Computed values

crystal  symmetry  case  theory  remark  defect formation enthalpy ΔHf [eV]
Ta7Mo  R-3m  neutral Ta-on-Mo antisite, 32-atom cell, Mo-rich  DFT (r2SCAN)  -  0.38
tetragonal MgSc2Sn  #123  neutral scandium on the tin site (ScSn), relative to the pure elements, supercell of 32 atoms  MACE-MPA-0 (machine-learned potential)  -  2.32
ScZr4N  P-1  neutral H interstitial, 36-atom cell, from the pure elements  PET-OMAD-S (machine-learned potential)  -  -1.04
orthorhombic In2BPAs2  #44  neutral arsenic on the phosphorus site (AsP), relative to the pure elements, supercell of 30 atoms  DFT-PBEsol  -  0.07
Ba2InGa7  P-4m2  neutral Ba-on-Ga antisite (site 2 of 5), 30-atom cell, from the pure elements  DFT (r2SCAN)  -  1.62
tetragonal Mg3Sc4Hf  #123  neutral scandium on the magnesium site (ScMg) (site 1 of 2), relative to the pure elements, supercell of 32 atoms  PET-OMAD-S (machine-learned potential)  -  0.25
rhombohedral BaCu3S3  #148  neutral sulfur on the copper site (SCu), relative to the pure elements, supercell of 28 atoms  optPBE-vdW  doubtful: it includes the strain energy of another functional's geometry  1.75
trigonal Ca3AuAl3Ge2  #157  neutral aluminum on the calcium site (AlCa), relative to the pure elements, supercell of 27 atoms  PET-MAD-S 1.6 (machine-learned potential)  -  2.22
rhombohedral TiTaNb2C3  #160  neutral tantalum on the titanium site (TaTi), relative to the pure elements, supercell of 28 atoms  PET-OMAD-S (machine-learned potential)  -  0.24
orthorhombic Mo12PtGe3  #47  neutral germanium vacancy (VGe) (site 2 of 2), relative to the pure elements, supercell of 32 atoms  PET-OMat-S (machine-learned potential)  -  3.29
HfPt4Se9Te  P3m1  neutral Te-on-Se antisite (site 4 of 9), 45-atom cell, from the pure elements  rVV10  -  0.13
tetragonal Y3ScIn4  #123  neutral indium on the yttrium site (InY) (8-fold site), relative to the pure elements, supercell of 32 atoms  MACE-MPA-0 (machine-learned potential)  -  1.06
trigonal In3As2Sb  #164  neutral interstitial antimony (Sb_i), relative to the pure elements, supercell of 24 atoms  mBEEF  doubtful: it includes the strain energy of another functional's geometry  1.40
monoclinic Y3Ni7Ge4  #12  neutral nickel on the germanium site (NiGe) (6-fold site), relative to the pure elements, supercell of 28 atoms  DFT-PBEsol  -  1.33
cubic LaScAl2  #225  neutral aluminum vacancy (VAl), relative to the pure elements, supercell of 64 atoms  PET-MAD-S 1.6 (machine-learned potential)  -  0.27
monoclinic Hf2FeSi2  #12  neutral helium interstitial (He_i), relative to the pure elements, supercell of 30 atoms  DFT-PBEsol  -  2.88
hexagonal V4GeSiN2  #187  neutral vanadium vacancy (Vac_V) (site 2 of 2), relative to the pure elements, supercell of 32 atoms  r2SCAN+SOC  doubtful: it includes the strain energy of another functional's geometry  1.12
HfZrGa2  C2  neutral O interstitial, 32-atom cell, from the pure elements  hybrid DFT (HSE06)  doubtful: it includes the strain energy of another functional's geometry  -3.77
orthorhombic Co5PtAl6  #65  neutral cobalt vacancy (VCo) (site 2 of 3), relative to the pure elements, supercell of 36 atoms  DFT-PBEsol  -  1.02
Ba6PdAu2Ag  R3  neutral Au vacancy (next to 6 Ba and 1 Pd), 30-atom cell, from the pure elements  vdW-DF-cx  doubtful: it includes the strain energy of another functional's geometry  1.31
rhombohedral MgY2HfO6  #146  neutral interstitial hafnium (Hf_i), relative to the pure elements, supercell of 40 atoms  r2SCAN-L  doubtful: it includes the strain energy of another functional's geometry  6.24
rhombohedral Sr5InAl8  #166  neutral aluminum vacancy (VAl) (3-fold site), relative to the pure elements, supercell of 28 atoms  DFT (r2SCAN)  -  1.38
cubic Cu6SnO8  #225  neutral interstitial oxygen (O_i), relative to the pure elements, supercell of 30 atoms  DFT (LDA)  doubtful: it includes the strain energy of another functional's geometry  0.52
trigonal TiPtSe3Te  #156  neutral selenium vacancy (VSe) (site 1 of 3), relative to the pure elements, supercell of 24 atoms  r2SCAN+rVV10  doubtful: it includes the strain energy of another functional's geometry  2.71
monoclinic LaAgGeTe3  #11  neutral tellurium vacancy (VTe) (next to 1 Ag, 2 Ge and 3 La), relative to the pure elements, supercell of 24 atoms  WC  doubtful: it includes the strain energy of another functional's geometry  2.58
tetragonal Ni5GeAs  #123  neutral interstitial arsenic (As_i), relative to the pure elements, supercell of 28 atoms  DFT (r2SCAN)  -  2.93
monoclinic Ga5Al3Sb8  #8  neutral antimony on the gallium site (SbGa) (site 3 of 5), relative to the pure elements, supercell of 48 atoms  hybrid DFT (HSE06)  doubtful: it includes the strain energy of another functional's geometry  2.17
monoclinic In3GaN2As2  #8  neutral indium on the gallium site (InGa), relative to the pure elements, supercell of 48 atoms  DFT-PBEsol  -  0.63
monoclinic CaYSc2Se4  #10  neutral selenium vacancy (VSe) (next to 1 Ca, 3 Sc and 2 Y), relative to the pure elements, supercell of 32 atoms  DFT-PBEsol  -  3.92
monoclinic CsSrN9  #15  neutral nitrogen vacancy (VN) (site 3 of 5), relative to the pure elements, supercell of 44 atoms  r2SCAN+D3(BJ)  doubtful: it includes the strain energy of another functional's geometry  0.54
HfSe3  -  neutral hafnium vacancy (VHf) in a sheet, in the hafnium-rich limit, using a cell of 32 atoms  DFT (r2SCAN)  -  7.13
trigonal Ta3W2Mo4  #164  neutral tungsten vacancy (VW), relative to the pure elements, supercell of 36 atoms  DFT-PBEsol  -  4.83